{"formula": "Ba2CN2Br2", "sg": "C2/m", "xc": "DFT (r2SCAN)", "m_e* [mₑ]": 0.44}
{"formula": "CsCaI3", "sg": "Cmcm", "xc": "hybrid DFT (HSE06)", "m_e* [mₑ]": 0.61}
{"formula": "tetragonal BeCN₂", "sg": "I-4m2", "xc": "DFT-PBEsol", "m_e* [mₑ]": 0.75}
{"formula": "Ag2InBSe4", "sg": "I-4", "xc": "r²SCAN+D3(BJ)", "m_e* [mₑ]": 0.12}
{"formula": "Ga4B2PSb5", "sg": "P3m1", "xc": "hybrid DFT (HSE06)", "m_e* [mₑ]": 0.16}
{"formula": "YZnAsO", "sg": "R-3m", "xc": "BLYP", "m_e* [mₑ]": 0.79}
{"formula": "Al2B4N3P3", "sg": "C222", "xc": "DFT (LDA)", "remark": "doubtful: the gap is so narrow that the bands may be inverted", "m_e* [mₑ]": 0.21}
{"formula": "half-Heusler NiZrGe", "xc": "MS2", "m_e* [mₑ]": 0.67}
{"formula": "monoclinic SrGeSe₂", "sg": "Cm", "xc": "DFT (r2SCAN)", "m_e* [mₑ]": 0.55}
{"formula": "rhombohedral Bi₂BaS₄", "sg": "R-3m", "xc": "GAM", "m_e* [mₑ]": 0.36}
{"formula": "hexagonal AgScO₂", "sg": "P6₃/mmc", "xc": "DFT-PBEsol", "m_e* [mₑ]": 0.58}
{"formula": "monoclinic InNaAs₂O₇", "sg": "C2", "xc": "WC", "m_e* [mₑ]": 0.33}
{"formula": "MgZnSe2", "sg": "I-42d", "xc": "DFT-PBEsol", "m_e* [mₑ]": 0.14}
{"formula": "Ba2PdO4", "sg": "Cmmm", "xc": "DFT (r2SCAN)", "remark": "doubtful", "m_e* [mₑ]": 3.15}
{"formula": "orthorhombic Cd₅S₃SeTe", "sg": "Imm2", "xc": "r²SCAN+D3(BJ)", "m_e* [mₑ]": 0.12}
{"formula": "monoclinic AlCdCuS₃", "sg": "Cm", "xc": "DFT (LDA)", "m_e* [mₑ]": 0.15}
{"formula": "rhombohedral LaRb₃Cl₆", "sg": "R-3", "xc": "HISS", "m_e* [mₑ]": 0.49}
{"formula": "trigonal LaLiSTe", "sg": "P3m1", "xc": "HISS", "remark": "doubtful", "m_e* [mₑ]": 0.76}
{"formula": "PbSn4Te5", "sg": "R-3m", "xc": "vdW-DF2", "remark": "doubtful", "m_e* [mₑ]": 0.14}
{"formula": "hexagonal CdLaMg₂P₃", "sg": "P6₃/mmc", "xc": "WC", "m_e* [mₑ]": 0.49}
{"formula": "tetragonal In₄RbI₅", "sg": "I4/m", "xc": "DFT (r2SCAN)", "m_e* [mₑ]": 0.40}
{"formula": "cubic VAlSr₂O₆", "sg": "Fm-3m", "xc": "hybrid DFT (HSE06)", "remark": "doubtful", "m_e* [mₑ]": 1.26}
{"formula": "hexagonal SbSeI", "sg": "P6₃mc", "xc": "rev-vdW-DF2", "m_e* [mₑ]": 2.56}
{"formula": "orthorhombic Zn₃CdSeS₃", "sg": "Amm2", "xc": "rMGGAC", "m_e* [mₑ]": 0.21}